triclinic CF5NS2 in #2, at a pressure of 3 GPa | HSE06+D3 | longest distance from F to its first shell of neighbours: 1.583 Å | change in volume: -16.89 %